First-principles data

Calculations on tetragonal RhYSi (#129) with GGA-PBEsol yield a lowest optical-branch frequency at the BZ center (negative for an imaginary mode) of 129.6 cm-1.

With PET-OMat-S (machine-learned potential), we obtain for rhombohedral GaIn4P2Sb3 (#160) ((0001) in-plane biaxial strain of +1.6%) (remark: without LO-TO splitting) a maximum zone-center phonon frequency (no LO-TO splitting) of 289 cm-1.

Calculations on rhombohedral CrV3Hf2 (#166) with HSE12s yield an average DOS within approximately ±0.2 eV of the Fermi level of 0.712 states/eV per atom.

Calculations on HfZrSnS6 (Cm) with rVV10 yield an electron effective mass m* of 0.59 mₑ.

Calculations on 2H-WS2 ((0001) in-plane biaxial strain of -2%) with r²SCAN+rVV10 yield a computed direct gap Eg,dir of 2.202 eV. When unstrained WS2 (P63/mmc) is measured, the smallest direct gap is 1.98 eV (300 K, A exciton transition energy, exciton binding not added).

With PET-OMAD-S (machine-learned potential), we obtain for orthorhombic InCuHf (#71) a heat of formation of -0.1 eV/atom.

With PET-OMat-S (machine-learned potential), we obtain for monoclinic ordered Sc0.5In0.5N (#10) a lowest optical-branch frequency at the BZ center (negative for an imaginary mode) of 103.0 cm-1.

With GGA-PBEsol, we obtain for tetragonal PdSr2 (#139) a volume per atom of 33 Å^3/atom.

With HSE06 hybrid DFT, we obtain for monoclinic Al2CuMo3 (#10) an average DOS within approximately ±0.2 eV of the Fermi level of 0.423 states/eV per atom.

Calculations on tetragonal MgSrO2 (#129) (constrained to the BaMgO2 lattice) with GGA-PBEsol (remark: without LO-TO splitting) yield a maximum zone-center phonon frequency (no LO-TO splitting) of 541 cm-1.

Calculations on Ag2ZnSiS2Te2 (C2) with vdW-DF-C09 (remark: doubtful) yield a harmonic mean of the directional hole effective masses of 0.871 mₑ.

Calculations on monoclinic Be2Ge2P3As (#5) with r²SCAN+rVV10+SOC yield an electron effective mass m* of 0.34 mₑ.

With GGA-PBEsol, we obtain for tetragonal La2Zn (#123) an average DOS within approximately ±0.2 eV of the Fermi level of 1.194 states/eV per atom, a shear modulus (VRH average) of 23.46 GPa, a VRH-averaged elastic modulus E of 58.21 GPa, a C11 of 64.05 GPa, a C12 of 21.37 GPa and a C13 of 29.51 GPa.

With r2SCAN meta-GGA, we obtain for tetragonal AuMg5 (#123) (constrained to the Mg5Ni lattice) a ρ × λ parallel to the c axis of 11.30 10⁻¹⁶ Ω m².

Calculations on Sn2GeSi7 (Imm2) with PET-OMAD-S (machine-learned potential) yield a volume per atom of 23 Å^3/atom.

With r2SCAN meta-GGA, we obtain for orthorhombic Sn2WNb3 (#38) a volume per atom of 19 Å^3/atom.

With LDA+SOC, we obtain for Cu3TaS3Te (R3m) a computed direct gap Eg,dir of 2.042 eV.

Calculations on monoclinic PtTa4 (#12) with optB88-vdW yield a computed electronic band gap of 0.0 eV.

With r²SCAN+rVV10, we obtain for monoclinic BiAlSe (#11) a heat of formation of -0.5 eV/atom.

With vdW-DF3-opt1, we obtain for hexagonal CdNaP (#194) a shear modulus (VRH average) of 19.77 GPa, a VRH-averaged elastic modulus E of 50.18 GPa, a C11 of 113.5 GPa, a C12 of 60.62 GPa and a C13 of 17.28 GPa.

Calculations on orthorhombic Al3Ga3P4Sb2 (#25) with GGA-PBEsol yield a K0 of 72 GPa.

With HSE06+D3(BJ), we obtain for rhombohedral TiHf2Se6 (#148) a C33 of 61.39 GPa, a C44 of 20.44 GPa and an isotropic Poisson ratio (VRH) of 0.199.

With PBEsol+D3(BJ), we obtain for tetragonal MgBa2O2I2 (#139) a computed electronic band gap of 3.4 eV.

Calculations on HfZrTi2N2 (Pm) with GGA-PBEsol yield an average DOS within approximately ±0.2 eV of the Fermi level of 0.478 states/eV per atom, a shear modulus (VRH average) of 102.4 GPa, a VRH-averaged elastic modulus E of 262.5 GPa, a directionally averaged bare plasma frequency of 3.676 eV, a direction-averaged ρλ of 14.18 10⁻¹⁶ Ω m² and an isotropic Poisson ratio (VRH) of 0.282.